* uncovered (0001) face of cobalt, surface Co atom (bonded to 9 Co, and to N of the adsorbate; 0.2 Å above the adsorbate-free surface's top heavy atom) beside reacted SiMe3(NHSiMe3) (split into C5H16NSi2 (on Co) and CH3 (on Co)), 0.68 nm⁻² coverage: RPBE ΔSCF on r²SCAN+rVV10 geometries (remark: its lab check passed, but had no case like this; other products may be lower; about the mean of a spin-split line) core-level Co 2p3/2 binding-energy shift (relative to the substrate's own line) -0.13 eV
* diamond cubic Si (space group Fd-3m), Ge on Si's site next to S on Si's site, charge +1, spin 1/2, about C3v symmetry, nucleus: Si with 1 S at 2.34 Å and 3 Si at 2.34 to 2.37 Å, 4.19 Å from the atom with the most spin, mean of 3 alike: PBEsol on HSE06 geometries (remark: the isotropic part lacks core polarization) isotropic ²⁹Si hyperfine coupling a -4.84 MHz, axial ²⁹Si hyperfine coupling b (A∥ = a + 2b) -5.01 MHz
* ferroelectric orthorhombic zirconia, point defect Cr_i: DD-RSH-CAM (remark: this charge state isn't settled) distance from the Cr atom to its nearest neighbour, O (charge -1) 1.95 Å, distance from the Cr atom to its nearest neighbour, O (charge -2) 1.98 Å
* chlorinated rutile TiO2(110), with 2.6 terminal Cl and 2.6 bridging Cl per nm², S atom (bonded to H and C, and to Ti of the surface; donating an H bond to O) of intact adsorbed EtSH, 0.87 nm⁻² coverage: HSE06 ΔSCF on r²SCAN+rVV10 geometries (remark: not checked against measurements) core-level S 2p3/2 binding-energy shift (relative to S bonded to H and C in gaseous EtSH) 0.28 eV
* GaN(0001), with NH2 on three in four of the top Ga atoms and NH3 on the rest, F atom (in C5HF6O2, which has no bond to the surface; bonded to C; one of 6 alike) of reacted hexafluoroacetylacetone (enol) (split into C5HF6O2 (with no bond to the surface) and H (on N)), coverage 0.95 per nm²: r²SCAN on r²SCAN+rVV10 geometries (remark: the slab has an unscreened polarization field; other products may be lower) Bader charge of F (ground state) -0.67 e, Bader charge of F (with the core hole, counting its charge) 0.07 e, adsorbate's gain of Bader electrons with the core hole (which overstates the charge transfer) 0.07, range of the initial-state F 1s shifts over the like atoms (highest less lowest) 0.34 eV
* bixbyite-structure Y2O3(111) surface hydroxylated with 3.1 bridge-bonded OH per nm², reaction O-H* + Ti(NMe2)4 → O-Ti(NMe2)3* + HNMe2 (first ligand exchange), slab model with a 1.94 nm² lateral cell: r²SCAN+rVV10 zero-point correction to the transition-state energy (relative to the separated reactants) -0.08 eV, zero-point correction to the reaction energy (from the separated reactants to the separated products) 0.03 eV
* polar orthorhombic (Pca21) Hf0.5Zr0.5O2, ε = 0% (biaxial), (101) film, Hf16Zr16O64 SQS supercell, uniform P reversal, spacer and polar layers trading places: HSE06 on r²SCAN+rVV10 geometries (remark: another path to the same state is lower) calculated band gap (at the transition state) 6.13 eV
* interstitial H near the interface of Si3N4 on the polar faces of GaN, 3.7 Å into the GaN from interface 1, the Ga face, (0001), of GaN against Si3N4, bonded to 1 N at charge +1, bonded to 2 Ga at charge -1: HISS (remark: one site in one model; a metastable level in HSE06; the H stays a proton, with its electrons on the stack's own atoms; its depth differs with its charge; the same calculation in HSE06 missed its lab check) transition level above valence band of GaN (0/-1) 2.87 eV
* a shorted capacitor of polar (Pca21) ZrO2 (001) between Ti-ended TiN(111) electrodes, 8 cation planes thick, rock-salt TiN strained to fit the film, abrupt single-domain model, polarization counted from cubic fluorite, with 1/2 H added for each outermost cation at its top interface: LDA on r²SCAN+rVV10 geometries (remark: not checked against measurements; a band edge is near the Fermi level in r2SCAN+rVV10, so carriers may spill into the film; electrons in the film probably pin an interface's barrier; such voltages were far off in lab checks, mostly with the wrong sign) built-in voltage (top electron barrier minus bottom, at zero displacement field) 0.04 V
* the reaction SiCl4* → SiCl3* + Cl* on Si-terminated tetragonal MoSi2(112) precovered with 8.1 CO per nm², 1.24 nm² cell: harmonic transition-state theory on rev-vdW-DF2 (remark: this method missed its lab check on clean surfaces' barriers; the surface itself rearranges; the layer rearranges into a lower form than its reference; an adsorbed state may be short-lived; the layer has a lower arrangement that the search missed; counts from the reactant's rearranged layer; the top may be too high, as its layer is in a higher form than the reactant's; may include a further rebuilding of the surface; may be too fast, as any rise to the separated fragments isn't counted) log10 of the forward rate constant in s⁻¹ (200 °C) 0.6, log10 of the forward rate constant in s⁻¹ (300 °C) 2.6, log10 of the forward rate constant in s⁻¹ (400 °C) 4.0
* hydroxylated m-HfO2(001) slab with 7.6 bridge-bonded OH per nm² of surface, surface Hf atom (bonded to 6 O; 1.5 Å below the adsorbate-free surface's top heavy atom) beside the adsorbed product of the step O-H* + (O)2HfCl2* → (O)3HfCl* + HCl (earlier: HfCl4 binds at O-H and loses Cl as HCl, then the grafted group loses Cl as HCl to another O-H), 0.95 nm⁻² coverage: r²SCAN on r²SCAN+rVV10 geometries (remark: the product may have lower forms) Bader charge of Hf (ground state) 2.61 e, Bader charge of Hf (with the core hole, counting its charge) 2.75 e
* amorphous Ga-Zn mixed oxide with a molar Ga-to-Zn ratio of 5:1, Zn atom (neighbours O at 1.96, 1.96, 2.07 and 2.08 Å; nearest metal Ga at 2.92 Å; 3.93 Å from the defect) at an O vacancy (charge +2; the missing O was bonded to 3 Ga; nearest metals Ga at 1.5 Å, Ga at 2.0 Å, Ga at 2.8 Å, Ga at 3.0 Å and Ga at 3.4 Å): LAK on r²SCAN geometries (remark: such values missed their lab check; a learned potential made the glass) quadrupole coupling C_Q of ⁶⁷Zn 18.1 MHz, field-gradient asymmetry η 0.27
* an extra Cl atom in amorphous Ir45Ta55, in one cell, at the most stable site, with nearby atoms Ta 2.47, Ta 2.53, Ta 2.55, Ir 2.65, Ta 2.70 Å away: r²SCAN (remark: a most stable site has a host atom moved to another place, and a lower one may have been missed; a learned potential made the glass) Bader charge of Cl -0.80 e, rough partial volume of Cl 17.5 Å³, largest displacement of a host atom (one of Ir) 2.58 Å
* a parallel bilayer of CdI2-type ZnBr2 on GaSe in AbbA AbC stacking, sites lettered from the bottom, anions in capitals, strained to a common lattice: HSE06-D3(BJ) on r²SCAN+rVV10 geometries (remark: not checked against measurements) electrostatic potential step (vacuum above minus below) 27.1 mV
* crystalline InGaZnO4 (R3m) at a substitutional Sb doping level of 1.4×10²¹/cm³ (Ga-site fraction 11.1%), Ga/Zn layer-ordered crystal, periodic neutral dopants on Cs sites, pristine r2SCAN cell, no SOC: HSE06 on r²SCAN geometries (remark: not checked against measurements; another form is close in energy, and other methods may prefer it; the conduction band edge is ill-defined) shift on doping of the lowest level into which the conduction band edge splits -1.208 eV, spectral weight of the lowest level into which the conduction band edge splits 55 %, shift on doping of the second-lowest level into which the conduction band edge splits 0.813 eV, spectral weight of the second-lowest level into which the conduction band edge splits 44 %
* niobium nitride (NbN) (space group P-6m2, #187), point defect Fe_N: optB86b-vdW on r²SCAN geometries (remark: not checked against measurements) solution energy (against bulk Fe and N2) 8.24 eV
* H2O on Ru(10-15) precovered with 1.8 ethylbenzene molecules per nm², 1.69 nm² cell, PhEt: ethylbenzene: rev-vdW-DF2 shortest bond from adsorbate O to surface Ru 2.32 Å, O-H bond length within the adsorbate 0.99 Å
* clean Re(0001) single-crystal surface, ordered monolayer of the carboxylic acid C13H26O2 (R-COOH → RCOO* + ½ H2, R = dodecyl), surface density 3.81 molecules per nm², 1 in each cell: r²SCAN+rVV10 on rev-vdW-DF2 geometries (remark: this kind of calculation missed its lab check; such changes were mostly too negative) change in work function on coating -1.76 eV
* antiparallel bilayer of GaSe-type AlSe in AbbA AccA stacking, registry given bottom first, anions in caps: DFT-LDA (remark: not checked against measurements) energy relative to AbbA BaaB stacking 49.36 meV per unit cell, interlayer spacing between the facing atomic planes 3.826 Å
* amorphous multicomponent oxide with In, Ga and Zn cations in a mole ratio of 10:1:1, In atom (bonded to 6 O; 3.48 Å from the defect) at an O vacancy (charge +2; the missing O was bonded to 2 In and 1 Ga; nearest metals Ga at 2.1 Å, In at 2.4 Å, In at 2.4 Å, Zn at 2.9 Å and In at 3.5 Å): LAK on r²SCAN geometries (remark: such values missed their lab check, which had only other elements; a learned potential made the glass) quadrupole coupling C_Q of ¹¹⁵In -141 MHz
* solid Re(C6H5O)(CO)3 (C6H5O has SMILES [O-]C=C1C=CC=C1), molecular crystal, space group P21/c, 4 formula units per primitive cell: rev-vdW-DF2 mean Re-C bond length 2.168 Å, shortest intermolecular O-H contact 2.33 Å, shortest intermolecular O-C contact 3.05 Å, shortest intermolecular C-H contact 2.92 Å, shortest intermolecular Re-O contact 4.12 Å
* Ta2AlC (space group P63/mmc, #194), Re diffusing by the vacancy mechanism, substitutional on the Al site, paired with V_Al: RPBE on r²SCAN geometries (remark: the same calculation in r2SCAN missed its lab check) activation energy of diffusion at a fixed vacancy concentration 1.30 eV
* unsupported ZnO(100) film (NaCl structure, Fm-3m, 8 cation layers), 2×2 supercell, 2 H2O adsorbed on each surface per 36 Å² cell: r²SCAN on r²SCAN+rVV10 geometries (remark: not checked against measurements) energy relative to the bulk wurtzite (P63mc) phase and free H2O at 0 K 236.6 meV per cation, energy of the crystal that it was cut from relative to the bulk wurtzite (P63mc) phase 203.3 meV per cation
* hafnium silicate (HfSiO4) (space group I41/amd, #141), Al_Si-Si_Hf pair, charge -2, spin 1/2, about C1 symmetry, nucleus: Hf with 8 O at 2.07 to 2.25 Å, 3.15 Å from the atom with the most spin: HSE (remark: the isotropic part lacks core polarization) isotropic ¹⁷⁷Hf hyperfine coupling a 4.85 MHz, axial ¹⁷⁷Hf hyperfine coupling b (A∥ = a + 2b) 0.30 MHz